Q: What does DD-r²SCAN give for Al on Zr's site in HfZrO4 (Pc) (net spin 1 μB at charge 0 and 0 μB at charge -1) (remark: the same atoms are lower as another defect; the host also self-traps holes; such barriers missed their lab check, and real ones can be far lower)?
A: The Marcus capture barrier (hole capture at charge -1) is 0.00 eV.

Q: What does HSE06 on r²SCAN geometries give for an O atom (bonded to 2 In and 2 Zn; 3.95 Å from the defect) at an O vacancy holding one H (charge +1; as H on metal; the missing O was bonded to 3 In and 2 Zn; nearest metals Zn at 1.9 Å, In at 2.1 Å, In at 2.5 Å, In at 2.7 Å and Zn at 2.7 Å) in In-Zn-O in the amorphous phase (In:Zn at. ratio 1:2) (remark: such values missed their lab check; a learned potential made the glass)?
A: The quadrupole coupling C_Q of ¹⁷O is -3.50 MHz.

Task: estimate the r²SCAN+rVV10 result for the reaction O-SiF3* + H2O → O-SiF2(OH)* + HF (co-reactant's ligand exchange; following O-H* + SiF4 → O-SiF3* + HF; the grafted Si is bonded to one O of the surface) on α-cristobalite SiO2(101) with 4.9 single silanols per nm² (1.63 nm² cell).
Answer: Si-O distance at the transition state (a bond that the reaction forms) 1.68 Å, H-O distance at the transition state (a bond that the reaction forms) 1.11 Å, H-F distance at the transition state (a bond that the reaction forms) 1.24 Å, O-H distance at the transition state (a bond that the reaction breaks, shorter of two) 1.13 Å, O-H distance at the transition state (a bond that the reaction breaks, longer of two) 1.32 Å and Si-F distance at the transition state (a bond that the reaction breaks) 2.00 Å

Q: What does PBEsol on HSE06 geometries give for the Sn–vacancy pair in diamond (C) (charge 0, spin 1, about D3d symmetry) (remark: such values missed their lab check; not corrected for spin contamination)?
A: The zero-field splitting D (spin-spin part only) is 780 MHz and the size of the zero-field splitting E (spin-spin part only) is 0.00 MHz.

Q: What does HSE06-D3//r²SCAN+rVV10 give for XeF2 on the clean bixbyite In2O3(111) surface (coverage 0.56 per nm², intact) (remark: not checked against measurements; at best metastable, as a reacted form is lower in r2SCAN+rVV10)?
A: The adsorption energy (negative if bound) is -0.82 eV.

Task: estimate the r²SCAN ΔSCF on r²SCAN+rVV10 geometries result for a surface Ir atom (bonded to H and 9 Ir, and to Al of the adsorbate; 1.2 Å below the adsorbate-free surface's top heavy atom; one of 2 alike) beside reacted AlH3(NMe3) (split into C3H11AlN (on Ir and O) and H (on Ir)) on O-covered Ir(111) (0.25 ML, fcc sites, 2×2) (coverage 0.98 per nm²) (remark: its lab check passed, but had no case like this; other products may be lower).
Answer: core-level Ir 4f7/2 binding energy (from the Fermi level, calibrated to one measured line) 60.79 eV, core-level Ir 4f7/2 binding-energy shift (relative to the substrate's own line) -0.02 eV, initial-state part of the Ir 4f7/2 shift (relative to the substrate's own line) -0.25 eV and final-state (screening) part of the Ir 4f7/2 shift (relative to the substrate's own line) 0.23 eV

Task: estimate the r²SCAN+rVV10//rev-vdW-DF2 result for the reaction Mo(acac)3* → Mo(CH3C(O)CC(CH3)O)(acac)2* + H* on Mo(110) precovered with 11.4 Si per nm² (1.75 nm² cell, acac: acetylacetonate) (remark: the same calculation in rev-vdW-DF2 missed its lab check on clean surfaces' barriers; the clean surface was searched harder than the layer; it binds differently on the clean surface).
Answer: energy of the transition state less that on the clean surface, both relative to the gas 5.22 eV

Q: What does r²SCAN give for an O atom (bonded to 2 In and 2 Ga; 3.62 Å from the defect) at interstitial H (charge -1; as H on metal; nearest metals In at 1.8 Å, Ga at 2.4 Å, Ga at 2.9 Å, In at 2.9 Å and Zn at 3.0 Å) in amorphous indium gallium zinc oxide with an atomic ratio of In:Ga:Zn = 3:2:1 (remark: such values missed their lab check; a learned potential made the glass; usually not the lowest form at this charge)?
A: The quadrupole coupling C_Q of ¹⁷O is 2.65 MHz and the field-gradient asymmetry η is 0.73.

Q: What does PBEsol at r²SCAN's lattice give for a H interstitial paired with a vacancy on the As sublattice in GaAs (charge 0, Cs symmetry, local vibrational mode: the 3rd highest of 3, a bend or wag of H across its bond to Ga) (remark: the cell may be too small)?
A: The harmonic wavenumber (64-site cell, one k-point) is 469 cm-1.

Task: estimate the DD-r²SCAN result for a substitutional Nb impurity at the Zr site paired with a substitutional F impurity at the O site in monoclinic ZrO2 (P2_1/c) (in its lowest form at each charge) (remark: not checked against measurements).
Answer: transition level above valence band (+1/0) 4.45 eV, pressure coefficient of the transition level's height above the valence band (+1/0) 29 meV/GPa and pressure coefficient of the transition level's depth below the conduction band (+1/0) -27 meV/GPa

Q: What does r²SCAN+rVV10 give for the etch step (*Ge)GeF3 + F(g) → *Ge• + GeF4(g) (F• breaking the last Ge-Ge back bond; once the site has reacted with 2 HF) on Ge(111), with one H on each top Ge atom (1.25 nm² cell) (remark: this method missed its lab check on barriers; no saddle was found; semilocal DFT tends to lower or remove radicals' barriers)?
A: The activation barrier (from the start of the path) is 0.00 eV.

Q: What does ωB97X-D3(BJ) give for the metathesis reaction WH(CH3)5 + AlH3 → WH2(CH3)4 + AlH2(CH3) in the gas phase?
A: The reaction entropy at 298 K and 1 bar is 37.8 J/(mol K) and the zero-point contribution to the reaction enthalpy is 0.7 kJ/mol.

Task: estimate the r²SCAN-D4//ωB97X-D3(BJ) result for gaseous PtF4I2 (remark: the singlet is spin-contaminated, so the true gap may be twice this; strong spin-orbit coupling is left out).
Answer: energy of the singlet relative to the triplet 17.0 kJ/mol

Q: What does HSE06-D3(BJ)//r²SCAN+rVV10 give for the ligand transfer Cl* + CH3COOH → CH3COO* + HCl, which hands CH3COO to a top Mg atom (originally bonded to 5 Cl) on MgCl2 (10-14) (1.56 nm² cell) (remark: not checked against measurements)?
A: The adsorption energy before reaction (negative if bound) is -1.11 eV, the reaction energy (from the separated reactants to the separated products) is 0.05 eV, the reaction energy (from the separated reactants to the adsorbed products, before desorption) is -0.26 eV, the desorption energy of the gaseous product is 0.31 eV and the reaction energy (from the separated reactants to the separated products, in the surface's lowest form found) is -0.16 eV.

Task: estimate the ωB97X-D3(BJ) result for the gas-phase ligand exchange InH2F + AlH3 → InH3 + AlH2F.
Answer: In-F distance (reacting bond in the first reactant) 1.96 Å, In-F Mayer bond order (reacting bond in the first reactant) 0.80, Hirshfeld charge on the In in the first reactant 0.63 e, Al-H distance (reacting bond in the second reactant) 1.59 Å, Al-H Mayer bond order (reacting bond in the second reactant) 0.95 and Hirshfeld charge on the Al in the second reactant 0.49 e

Q: What does HSE06//r²SCAN+rVV10 give for the removal of one surface atom as Si(g) on clean p(2×2)-reconstructed Si(100) surface with asymmetric (buckled) dimers after uptake of 1.7 N atoms/nm² (1.18 nm² cell) (remark: not checked against measurements; a rebuilt layer, which a real surface needn't reach; an upper bound)?
A: The removal energy (at the easiest site found, with any ligands taken from the surface) is 5.13 eV.

Q: What does HSE06 on r²SCAN geometries give for an O atom (bonded to 1 Ga and 2 Zn; to 1 In and 3 Zn without the defect; 2.83 Å from the defect) at interstitial H (charge -1; as H on metal; nearest metals Zn at 1.7 Å, Zn at 1.7 Å, Zn at 2.6 Å, Zn at 2.7 Å and Zn at 3.0 Å) in amorphous indium gallium zinc oxide with an atomic ratio of In:Ga:Zn = 2:1:3 (remark: such values missed their lab check; a learned potential made the glass; usually not the lowest form at this charge; includes a lasting rearrangement of the glass)?
A: The quadrupole coupling C_Q of ¹⁷O is 2.93 MHz.

Q: What does r²SCAN ΔSCF on r²SCAN+rVV10 geometries give for a surface O atom (bonded to H and Zn; accepting 2 H bonds from O; 0.6 Å above the adsorbate-free surface's top heavy atom) beside intact adsorbed HCOOH on hydroxyl-terminated wurtzite ZnO(0001) with bridging OH at a surface density of 5.6 nm⁻² (coverage 0.92 per nm²) (remark: the slab has an unscreened polarization field; the slab's own field lowers the top's lines by roughly 0.2 eV against the substrate's; at best metastable, as a reacted form is lower; a bond of the surface opens)?
A: The core-level O 1s binding energy (from the vacuum level of the adsorbate-free surface, calibrated to one measured line) is 534.69 eV, the core-level O 1s binding-energy shift (relative to the substrate's own line) is 1.41 eV and the initial-state part of the O 1s shift (relative to the substrate's own line) is 0.08 eV.

Task: estimate the r²SCAN result for an ordered alloy formed by replacing 1 out of every 8 Ti atoms with Sc in TiN (Fm-3m) (neutral Ti7ScN8 cell of symmetry Fm-3m, in tension along [100], other stresses relaxed).
Answer: transverse strain (perpendicular to the load and to [010], at 15% tensile strain) -2.1 %, transverse strain (perpendicular to the load and to [010], at 17.5% tensile strain) -2.4 % and transverse strain (perpendicular to the load and to [010], at 20% tensile strain) -2.7 %

Q: What does rev-vdW-DF2 on r²SCAN+rVV10 geometries give for the reaction Si-F + H2S → Si-SH + HF of one molecule with one Si-F bond in FSG (SiOF) with 7 at.% F (modeled as Si36F8O68) (at one 1.58 Å bond picked for a low transition state, with the attacked Si bonded to 1 F and 3 O, and the leaving F to 1 Si) (remark: barely checked against measurements; the glass is a bond-switching model; probably about 0.2 eV too low, to judge by coupled cluster on molecules)?
A: The transition-state energy (relative to the free gas and the empty glass) is 1.35 eV and the activation barrier (from the molecule's lowest state beside the bond) is 1.81 eV.

Q: What does r²SCAN+rVV10 with HSE06 band edges give for a substitutional Zr impurity at the Ge site in Ge4SeS3 (P-1) (an ordered alloy, on the 2i site with 2 S + 1 Se neighbours at a mean 2.48 Å, in the growth that favours it most, with chemical potentials relative to the elements of -4.2 eV for Zr and 0 eV for Ge) (remark: not checked against measurements)?
A: The formation energy with Fermi level at valence band top (charge +2) is 0.91 eV, the formation energy with Fermi level at valence band top (charge +1) is 1.54 eV, the formation energy with Fermi level at valence band top (charge 0) is 2.79 eV and the formation energy with Fermi level in mid gap is 2.35 eV.

Q: What does HSE06 at r²SCAN's lattice give for Si on B's site next to interstitial H in cubic BAs (F-43m) (charge 0, C3v symmetry)?
A: The bond length H-Si (at the defect, 64-site cell, one k-point) is 1.531 Å.

Task: estimate the ωB97M-V/C-PCM//B3LYP-D4 result for the aqueous cleavage of the Si-O bond of Si(OH)3-OB(OH)3⁻ (a cluster model of borosilicate glass) by HF with H3PO4 (3 further explicit waters, etchant at 1 mol/L, its parts already together, associative path) (remark: this method missed its lab check).
Answer: Gibbs energy of the reactant complex relative to the separated reactants (25 °C) -40.7 kJ/mol, Gibbs energy of the first transition state relative to the separated reactants (Si-F forms, 25 °C) 17.1 kJ/mol, Gibbs energy of the first intermediate relative to the separated reactants (adduct, 25 °C) -6.6 kJ/mol, Gibbs energy of the second intermediate relative to the separated reactants (adduct, 25 °C) -11.3 kJ/mol, Gibbs energy of the third transition state relative to the separated reactants (Si-O breaks, 25 °C) -7.8 kJ/mol and Gibbs energy of the product complex relative to the separated reactants (25 °C) -30.0 kJ/mol

Q: What does RPBE-D3//r²SCAN+rVV10 give for SiH3(NiPr2) on Si0.5Ge0.5(100) with Si–OH and Ge–H on every dimer, arranged on alternate sides of the row (coverage 0.82 per nm², intact) (remark: not checked against measurements; one random arrangement of the alloy)?
A: The adsorption energy (negative if bound) is -0.62 eV.